DFT results

According to transition-state theory on RPBE//r²SCAN+rVV10, the reaction NH2* + H* → NH3(g) (recombinative desorption) at two neighbouring top atoms (Ga-NH2 and Ga-H) on otherwise H-passivated GaN(0001) slab in which one Mg replaces the nearest like top-layer atom not bonded to the reactive site (θ_H = 0.75 ML, cell area 1.05 nm²) (remark: r2SCAN+rVV10 missed its lab check on barriers; the products lie above the transition state; the surface rearranged as it relaxed) has a log10 of the rate constant of crossing the barrier in s⁻¹ (700 °C) of 11.4, a log10 of the rate constant of crossing the barrier in s⁻¹ (900 °C) of 11.8 and a log10 of the rate constant of crossing the barrier in s⁻¹ (1100 °C) of 12.1.

According to transition-state theory on ωB97M-V//r²SCAN+rVV10, the reaction O-H* + O-AlMe2* → (O)2AlMe* + CH4 (later ligand exchange; following O-H* + AlMe3 → O-AlMe2* + CH4; the grafted Al is bonded to one O and one OH of the surface) on amorphous InGaZnO4 with 6.9×10¹⁴ OH/cm² (A = 1.16 nm² per surface cell) (remark: r2SCAN+rVV10 missed its lab check on barriers; one patch of a glass that a learned potential made) has a log10 of the rate constant of crossing the barrier in s⁻¹ (100 °C) of -2.6, a log10 of the rate constant of crossing the barrier in s⁻¹ (200 °C) of 0.4, a log10 of the rate constant of crossing the barrier in s⁻¹ (300 °C) of 2.3 and a log10 of the rate constant of crossing the barrier in s⁻¹ (400 °C) of 3.6.

At the transition-state theory on ωB97M-V//r²SCAN+rVV10 level, the reaction Hf-N-H* + Ti(NMe2)4 → Hf-N-Ti(NMe2)3* + HNMe2 (next cycle's ligand exchange; following N-H* + HfCl4 → N-HfCl3* + HCl and then N-HfCl3* + NH3 → N-HfCl2(NH2)* + HCl and then N-HfCl2(NH2)* + NH3 → N-HfCl(NH2)2* + HCl and then N-HfCl(NH2)2* + NH3 → N-Hf(NH2)3* + HCl; the grafted Hf is bonded to one N and two NH2 of the surface) on NH2/NH-terminated β-Si3N4(0001) (6.0 NH2 nm⁻², 6.0 NH nm⁻²) (A = 1.50 nm² per surface cell) (remark: r2SCAN+rVV10 missed its lab check on barriers) shows a log10 of the rate constant of crossing the barrier in s⁻¹ (from the adsorbed state, 100 °C) of 1.4, a log10 of the rate constant of crossing the barrier in s⁻¹ (from the adsorbed state, 200 °C) of 3.5, a log10 of the rate constant of crossing the barrier in s⁻¹ (from the adsorbed state, 300 °C) of 4.9 and a log10 of the rate constant of crossing the barrier in s⁻¹ (from the adsorbed state, 400 °C) of 5.9.

At the transition-state theory on r²SCAN+rVV10 level, the reaction H* + H* → H2(g) (recombinative desorption) at the two atoms of one dimer (Si-H and Ge-H) on H-covered Si0.75Ge0.25(001)-2×1, strained to the lattice of Si (−1.0%) (2.36 nm² cell) (remark: this method missed its lab check on barriers; a higher saddle may lie on the way; one random arrangement of the alloy; other bonds change too; the surface rearranged as it relaxed) shows a log10 of the rate constant of crossing the barrier in s⁻¹ (400 °C) of -3.1, a log10 of the rate constant of crossing the barrier in s⁻¹ (600 °C) of 0.7, a log10 of the rate constant of crossing the barrier in s⁻¹ (800 °C) of 3.1 and a log10 of the rate constant of crossing the barrier in s⁻¹ (1000 °C) of 4.8.

According to transition-state theory on rev-vdW-DF2//r²SCAN+rVV10, the reaction SiHCl3(g) → SiCl3* + H* (dissociative adsorption) at neighbouring atoms of two dimers in one row (bare Si and bare Si) on unpassivated, adsorbate-free Si(001) surface, 2×1 (A = 2.36 nm² per surface cell) (remark: r2SCAN+rVV10 missed its lab check on barriers; the path was followed in a higher electronic state) has a log10 of the rate constant of crossing the barrier in s⁻¹ (from the adsorbed state, 800 °C) of 11.4 and a log10 of the rate constant of crossing the barrier in s⁻¹ (from the adsorbed state, 1000 °C) of 11.5.

According to transition-state theory on RPBE//r²SCAN+rVV10, the etch step *WO2 + *F → WO2F(g) (the W is an adatom, and takes F from the terrace) on W(110) whose terrace holds 3.5 F atoms per nm² (surface area of 1.13 nm² per cell) (remark: not checked against measurements; a higher saddle may lie on the way; the products lie above the transition state) has a log10 of the rate constant of crossing the barrier in s⁻¹ (25 °C) of -4.0, a log10 of the rate constant of crossing the barrier in s⁻¹ (250 °C) of 3.1 and a log10 of the rate constant of crossing the barrier in s⁻¹ (600 °C) of 6.9.

At the transition-state theory on HSE06-D3(BJ)//r²SCAN+rVV10 level, the reaction Cl* + H* → HCl(g) (recombinative desorption) at the two atoms of one dimer (Si-Cl and Si-H) on otherwise clean Si0.25Ge0.75(001)-(2×1) coherently strained to Si (−3.0% strain) (A = 2.36 nm² per surface cell) (remark: r2SCAN+rVV10 missed its lab check on barriers; one random arrangement of the alloy; the products lie above the transition state; the saddle may be that of another motion) shows a log10 of the rate constant of crossing the barrier in s⁻¹ (300 °C) of -6.6, a log10 of the rate constant of crossing the barrier in s⁻¹ (400 °C) of -3.4 and a log10 of the rate constant of crossing the barrier in s⁻¹ (500 °C) of -1.1.

At the transition-state theory on RPBE//r²SCAN+rVV10 level, the reaction H* + H* → H2(g) (recombinative desorption) at two bonded surface atoms (Ga-H and N-H) on otherwise clean Al0.5Ga0.5N(10-10) (1.27 nm² cell) (remark: r2SCAN+rVV10 missed its lab check on barriers; one random arrangement of the alloy) shows a log10 of the rate constant of crossing the barrier in s⁻¹ (700 °C) of 1.6, a log10 of the rate constant of crossing the barrier in s⁻¹ (900 °C) of 3.6 and a log10 of the rate constant of crossing the barrier in s⁻¹ (1100 °C) of 5.1.

According to transition-state theory on rev-vdW-DF2//r²SCAN+rVV10, the reaction O-AlEt2* + NH3 → O-AlEt(NH2)* + C2H6 (co-reactant's ligand exchange; following O-H* + AlEt3 → O-AlEt2* + C2H6; the grafted Al is bonded to one O and one OH of the surface) on α-cristobalite SiO2(101) with 4.9 single silanols per nm² (1.63 nm² cell) (remark: r2SCAN+rVV10 missed its lab check on barriers) has a log10 of the rate constant of crossing the barrier in s⁻¹ (from the adsorbed state, 400 °C) of 7.6.

According to transition-state theory on ωB97M-V//r²SCAN+rVV10, the reaction O-H* + O-Hf(C5H5)(NMe2)2* → (O)2Hf(C5H5)(NMe2)* + HNMe2 (later ligand exchange; following O-H* + HfCp(NMe2)3 → O-Hf(C5H5)(NMe2)2* + HNMe2; the grafted Hf is bonded to two O and one OH of the surface) on hydroxylated monoclinic ZrO2(001), with 7.5 bridging OH per nm² (1.07 nm² cell) (remark: r2SCAN+rVV10 missed its lab check on barriers; the products lie above the transition state) has a log10 of the rate constant of crossing the barrier in s⁻¹ (100 °C) of 7.0, a log10 of the rate constant of crossing the barrier in s⁻¹ (200 °C) of 8.2, a log10 of the rate constant of crossing the barrier in s⁻¹ (300 °C) of 9.0 and a log10 of the rate constant of crossing the barrier in s⁻¹ (400 °C) of 9.5.

At the transition-state theory on r²SCAN+rVV10 level, the etch step *IrO + *O → IrO2(g) (the Ir is an adatom, and takes O from the terrace) on Ir(111) whose terrace holds 1.0 O atoms per nm² (surface area of 1.02 nm² per cell) (remark: not checked against measurements; a higher saddle may lie on the way; the products lie above the transition state) shows a log10 of the rate constant of crossing the barrier in s⁻¹ (25 °C) of -4.5, a log10 of the rate constant of crossing the barrier in s⁻¹ (250 °C) of 3.0 and a log10 of the rate constant of crossing the barrier in s⁻¹ (600 °C) of 7.0.

At the transition-state theory on r²SCAN+rVV10 level, the reaction H* + H* → H2(g) (recombinative desorption) at neighbouring atoms of two dimers in one row (Si-H and Si-H) on H-terminated Si(001)-(2×1) with a single Ga atom as the dimer partner of the first atom (H-free Ga, 2.36 nm² cell) (remark: this method missed its lab check on barriers) shows a log10 of the rate constant of crossing the barrier in s⁻¹ (400 °C) of -2.7, a log10 of the rate constant of crossing the barrier in s⁻¹ (600 °C) of 1.2, a log10 of the rate constant of crossing the barrier in s⁻¹ (800 °C) of 3.7 and a log10 of the rate constant of crossing the barrier in s⁻¹ (1000 °C) of 5.4.

According to transition-state theory on ωB97M-V//r²SCAN+rVV10 with a CCSD(T) cluster correction, the reaction GeH4(g) → GeH3* + H* (dissociative adsorption) at the two atoms of one dimer (bare Ge and bare Ge) on otherwise H-covered Si(001) with a (2×1) reconstruction (A = 2.36 nm² per surface cell) (remark: r2SCAN+rVV10 missed its lab check on barriers) has a log10 of the rate constant of crossing the barrier in s⁻¹ (from the adsorbed state, 800 °C) of 9.0.

According to transition-state theory on rev-vdW-DF2//r²SCAN+rVV10, the reaction WF5* → WF4* + F* (further dissociation; following WF6 → WF5* + F*; the grafted W is bonded to three Ru of the surface) on adsorbate-free Ru(0001) (A = 1.01 nm² per surface cell) (remark: not checked against measurements) has a log10 of the rate constant of crossing the barrier in s⁻¹ (100 °C) of 11.2, a log10 of the rate constant of crossing the barrier in s⁻¹ (200 °C) of 11.6, a log10 of the rate constant of crossing the barrier in s⁻¹ (300 °C) of 11.9 and a log10 of the rate constant of crossing the barrier in s⁻¹ (400 °C) of 12.1.

According to transition-state theory on r²SCAN+rVV10, the reaction NH2* + H* → NH3(g) (recombinative desorption) at two neighbouring top atoms (Al-NH2 and Al-H) on otherwise H-covered AlN(0001) (H on three top atoms in four, 1.00 nm² cell) (remark: this method missed its lab check on barriers; the path was followed in a higher electronic state; the products lie above the transition state; the surface rearranged as it relaxed) has a log10 of the rate constant of crossing the barrier in s⁻¹ (1100 °C) of 4.6, a log10 of the rate constant of crossing the barrier in s⁻¹ (1350 °C) of 6.0 and a log10 of the rate constant of crossing the barrier in s⁻¹ (1600 °C) of 7.1.

According to transition-state theory on HSE06-D3(BJ)//r²SCAN+rVV10, the reaction H* + H* → H2(g) (recombinative desorption) at the two atoms of one dimer (Si-H and Si-H) on hydrogen-terminated Si(001)-2×1 surface with one antimony atom just beneath the reaction site (A = 2.36 nm² per surface cell) (remark: r2SCAN+rVV10 missed its lab check on barriers; its electronic state is in doubt) has a log10 of the rate constant of crossing the barrier in s⁻¹ (400 °C) of -1.9, a log10 of the rate constant of crossing the barrier in s⁻¹ (600 °C) of 1.7, a log10 of the rate constant of crossing the barrier in s⁻¹ (800 °C) of 4.0 and a log10 of the rate constant of crossing the barrier in s⁻¹ (1000 °C) of 5.6.

At the transition-state theory on RPBE//r²SCAN+rVV10 level, the reaction Cl* + H* → HCl(g) (recombinative desorption) at neighbouring atoms of two dimers in one row (Ge-Cl and Sn-H) on clean Ge(001)-(2×1) apart from the reaction site (A = 2.56 nm² per surface cell) (remark: r2SCAN+rVV10 missed its lab check on barriers; the products lie above the transition state) shows a log10 of the rate constant of crossing the barrier in s⁻¹ (300 °C) of 4.9, a log10 of the rate constant of crossing the barrier in s⁻¹ (400 °C) of 6.1 and a log10 of the rate constant of crossing the barrier in s⁻¹ (500 °C) of 7.0.

According to transition-state theory on rev-vdW-DF2//r²SCAN+rVV10, the reaction GaCl3(g) → GaCl2* + Cl* (dissociative adsorption; GaCl2 goes to the P atom and Cl to the In atom) at the two atoms of one dimer (bare In and bare P) on clean InP(001)-2×4 with mixed dimers (2.77 nm² cell) (remark: r2SCAN+rVV10 missed its lab check on barriers; the saddle may be that of another motion) has a log10 of the rate constant of crossing the barrier in s⁻¹ (from the adsorbed state, 400 °C) of 10.5, a log10 of the rate constant of crossing the barrier in s⁻¹ (from the adsorbed state, 550 °C) of 11.0 and a log10 of the rate constant of crossing the barrier in s⁻¹ (from the adsorbed state, 700 °C) of 11.3.

At the transition-state theory on HSE06-D3(BJ)//r²SCAN+rVV10 level, the reaction O-AlMeCl* + H2O → O-AlCl(OH)* + CH4 (co-reactant's ligand exchange; following O-H* + AlMe2Cl → O-AlMeCl* + CH4; the grafted Al is bonded to one O and two OH of the surface) on hydroxylated α-Al2O3(0001), with 15.3 bridging OH per nm² (1.37 nm² cell) (remark: r2SCAN+rVV10 missed its lab check on barriers) shows a log10 of the rate constant of crossing the barrier in s⁻¹ (from the adsorbed state, 300 °C) of 6.3 and a log10 of the rate constant of crossing the barrier in s⁻¹ (from the adsorbed state, 400 °C) of 7.1.

At the transition-state theory on r²SCAN+rVV10 level, the ligand transfer F* + Si(CH3)4 → CH3* + SiF(CH3)3, which hands CH3 to a top Al atom (originally bonded to 5 F) on non-crystalline AlF3 (surface area of 1.39 nm² per cell) (remark: this method missed its lab check on barriers; a lower path may exist; one site of one small amorphous model) shows a log10 of the rate constant of crossing the barrier in s⁻¹ (from the adsorbed state, 150 °C) of -11.0, a log10 of the rate constant of crossing the barrier in s⁻¹ (from the adsorbed state, 250 °C) of -6.6 and a log10 of the rate constant of crossing the barrier in s⁻¹ (from the adsorbed state, 350 °C) of -3.7.

According to transition-state theory on rev-vdW-DF2//r²SCAN+rVV10, the reaction In (adatom) + Ga (top layer) → In (top layer) + Ga (adatom) (an adatom's exchange into the top layer) on clean GaN(10-10) (1.32 nm² cell) (remark: not checked against measurements) has a log10 of the rate constant of crossing the barrier in s⁻¹ (700 °C) of 3.0, a log10 of the rate constant of crossing the barrier in s⁻¹ (900 °C) of 4.6 and a log10 of the rate constant of crossing the barrier in s⁻¹ (1100 °C) of 5.8.

According to transition-state theory on r²SCAN+rVV10, the reaction In(CH3)2* → InCH3* + CH3* (decomposition of an adsorbed fragment; the group's CH3 moves to a surface Ge atom that is bonded to its site, and its In atom bonds to a surface Ge atom that is two bonds from its site) at neighbouring atoms of two dimers in one row (Ge-In(CH3)2 and Ge-CH3) on clean Ge(001)-(2×1) apart from the reaction site (A = 2.56 nm² per surface cell) (remark: this method missed its lab check on barriers; a lower path may exist; the surface rearranged as it relaxed) has a log10 of the rate constant of crossing the barrier in s⁻¹ (300 °C) of 6.2, a log10 of the rate constant of crossing the barrier in s⁻¹ (400 °C) of 7.1 and a log10 of the rate constant of crossing the barrier in s⁻¹ (500 °C) of 7.8.

According to transition-state theory on r²SCAN+rVV10, the reaction O-H* + SiH3(NSi2H6) → O-SiH3* + disilazane (first ligand exchange) on monoclinic HfO2(-111) ALD starting surface with 2.3 terminal hydroxyls and 2.3 bridging hydroxyls (OH) per nm² (A = 1.31 nm² per surface cell) (remark: this method missed its lab check on barriers; a more strongly bound state lies off this path; other bonds change too; the products lie above the transition state) has a log10 of the rate constant of crossing the barrier in s⁻¹ (from the adsorbed state, 100 °C) of 9.3, a log10 of the rate constant of crossing the barrier in s⁻¹ (from the adsorbed state, 200 °C) of 9.9, a log10 of the rate constant of crossing the barrier in s⁻¹ (from the adsorbed state, 300 °C) of 10.2 and a log10 of the rate constant of crossing the barrier in s⁻¹ (from the adsorbed state, 400 °C) of 10.5.

At the transition-state theory on HSE06-D3(BJ)//r²SCAN+rVV10 level, the reaction SiH3* + H* → SiH2* + H2(g) (elimination from an adsorbed fragment; the group's H leaves with the other site's H) at two neighbouring top atoms (C-SiH3 and C-H) on H-terminated 4H-SiC(000-1) (except at the reaction site) (in-plane supercell area of 0.98 nm²) (remark: not checked against measurements) shows a log10 of the rate constant of crossing the barrier in s⁻¹ (1100 °C) of -0.3, a log10 of the rate constant of crossing the barrier in s⁻¹ (1350 °C) of 1.8 and a log10 of the rate constant of crossing the barrier in s⁻¹ (1600 °C) of 3.3.

According to transition-state theory on rev-vdW-DF2//r²SCAN+rVV10, the reaction CH3* → CH2* + H* (decomposition of an adsorbed fragment; the group's H moves to a surface N atom that is three or more bonds from its site, and its C atom bonds to a surface Ga atom that is two bonds from its site) at two bonded surface atoms (Ga-CH3 and N-H) on otherwise bare GaN(10-10) (A = 1.32 nm² per surface cell) (remark: r2SCAN+rVV10 missed its lab check on barriers) has a log10 of the rate constant of crossing the barrier in s⁻¹ (700 °C) of 1.4, a log10 of the rate constant of crossing the barrier in s⁻¹ (900 °C) of 3.3 and a log10 of the rate constant of crossing the barrier in s⁻¹ (1100 °C) of 4.6.